When the band of the scissor of SiH2 bonded to two Si (one mode per cell) at the reacting site after the step Si2H6(g) → Si2H5* + H* (at an adatom and the nearest rest atom (bare Si and bare Si)) on clean Si(111)-2×2 with adatoms (1.5 nm² cell) is calculated with rev-vdW-DF2 (remark: not checked against measurements; the product may have lower forms), the infrared intensity I_⊥ (per cell, field perpendicular to the surface plane) is 3.4 km/mol.

We ran rev-vdW-DF2 on the band of the twist of CH2 bonded to C and N (mixed with the rock of CH3 bonded to C; the lower in wavenumber of 2 such; one mode per cell) at the reacting site after the step O-H* + Hf(NEtMe)4 → O-Hf(NEtMe)3* + HNEtMe on α-cristobalite SiO2(101) with 4.9 single silanols per nm² (1.6 nm² cell) (remark: not checked against measurements; the product may have lower forms) and found that its infrared intensity I_⊥ (per cell, field perpendicular to the surface plane) is 1.6 km/mol.

We ran r2SCAN+rVV10 on the band of the rock of NH2 bonded to Si (one mode per cell) at the reacting site after the step N-HfCl3* + NH3 → N-HfCl2(NH2)* + HCl (earlier: HfCl4 binds at N-H and loses Cl as HCl) on β-Si3N4(0001) surface terminated with 6.0 NH2 and 6.0 NH per nm² (1.5 nm² cell) (remark: not checked against measurements; the product may have lower forms; less sure, as it couples to atoms that were held) and found that its infrared intensity I_⊥ (per cell, field perpendicular to the surface plane) is 15 km/mol.

When the band of the Hf-F stretch of F bonded to three Hf (mixed with the skeletal bend at Hf bonded to five F and four O; skeletal bend at Hf bonded to four F and three O; 5 modes per cell) on fluorinated monoclinic HfO2(-111), with 18.3 F per nm² (1.3 nm² cell) is calculated with DFT (PBEsol) (remark: not checked against measurements; less sure, as it couples to atoms that were held; rough, from few k-points), the total in-plane IR intensity per cell (both components added) is 140 km/mol.